1. trigonal Ga$_{5}$SbAs$_{6}$ (P3m1, #156): PBEsol volume 24.5 Å³/atom